First-principles data

Ta3NbAs4P4 [Cm] / DFT (LDA) (remark: doubtful: it includes the strain energy of another functional's geometry) / E_form: -0.64 eV/atom
MgCd2Te3 [P3m1] / DFT-PBE / E_form: -0.60 eV/atom
In4P2AsSb [Pm] / DFT (LDA) (remark: doubtful: it includes the strain energy of another functional's geometry) / E_form: -0.14 eV/atom
TiGeSi [Fdd2] / BLYP (remark: doubtful: it includes the strain energy of another functional's geometry) / E_form: -0.14 eV/atom
ZrTiInN [P-6m2] / DFT-PBE / E_form: -1.05 eV/atom
Ga5P2As2Sb [R3m] / DFT-PBE / E_form: -0.29 eV/atom
Ba2CaHfZr2O9 [Amm2] / DFT-r2SCAN (remark: doubtful: it includes the strain energy of another functional's geometry) / E_form: -3.60 eV/atom
HfSi2N4 [I-42d] / DFT-r2SCAN (remark: doubtful: it includes the strain energy of another functional's geometry) / E_form: -1.40 eV/atom
Ta4N4SeS3 [I4mm] / DFT-PBEsol / E_form: -0.95 eV/atom
Ti2Cl3Br3 [R3] / MACE-MPA-0 (machine-learned potential) (remark: doubtful: it includes the strain energy of another functional's geometry) / E_form: -1.55 eV/atom
ScNbSi2 [Pmc2_1] / DFT-PBE / E_form: -0.73 eV/atom
WMoSe4 [Pmma] / LDA+SOC (remark: doubtful: it includes the strain energy of another functional's geometry) / E_form: -0.59 eV/atom
PdNiGe2 [Pmc2_1] / PET-OMat-S (machine-learned potential) / E_form: -0.36 eV/atom
Ca3AsPO8 [R3m] / PBEsol+D3(BJ) / E_form: -2.67 eV/atom
Cs3KCl2I2 [I4/mmm] / DFT-PBEsol / E_form: -1.79 eV/atom
TiTaC2 [P4/mmm] / DFT-r2SCAN / E_form: -0.95 eV/atom
Sn4C3Ge [R3m] / PET-MAD-S 1.6 (machine-learned potential) / E_form: 0.71 eV/atom
Ga2Al2Sb3As [Fmm2] / PET-MAD-S 1.6 (machine-learned potential) / E_form: -0.30 eV/atom
6R-TaSe2, 2D sheet, 1 monolayer / DFT-r2SCAN (remark: doubtful: it includes the strain energy of another functional's geometry) / E_form: -0.88 eV/atom
TaNb3O10 [Cm] / DFT-PBEsol / E_form: -2.73 eV/atom
W2MoS3Se3 [Cm], 2D sheet, 1 monolayer / rev-vdW-DF2 / E_form: -0.73 eV/atom
AuCuSn2 [P-6m2] / DFT-PBEsol / E_form: -0.15 eV/atom
AgCu2Sn [Cmcm] / PET-OMAD-S (machine-learned potential) / E_form: 0.02 eV/atom
Sc3InAlN5 [R3m] / DFT-PBE (remark: doubtful: it includes the strain energy of another functional's geometry) / E_form: -1.26 eV/atom
NbWTe4 [Pmn2_1] / DFT (LDA) (remark: doubtful: it includes the strain energy of another functional's geometry) / E_form: -0.29 eV/atom
CoAgGe2 [Pmc21] / DFT-PBE (remark: doubtful: it includes the strain energy of another functional's geometry) / E_form: 0.01 eV/atom
WMoS4, 2D sheet / rSCAN (remark: doubtful: it includes the strain energy of another functional's geometry) / E_form: -0.79 eV/atom
Zr6VTe2 [P-62m] / PET-MAD-S 1.6 (machine-learned potential) / E_form: -0.53 eV/atom
VCoNiSi6 [I4mm] / DFT (LDA) (remark: doubtful: it includes the strain energy of another functional's geometry) / E_form: -0.34 eV/atom
Ge3C [R3m] / r²SCAN+D3(BJ) (remark: doubtful: it includes the strain energy of another functional's geometry) / E_form: 0.54 eV/atom
In4AlP4As [R3m] / DFT-PBEsol / E_form: -0.25 eV/atom
EuAg5 [P6/mmm] / MACE-MPA-0 (machine-learned potential) / E_form: -0.18 eV/atom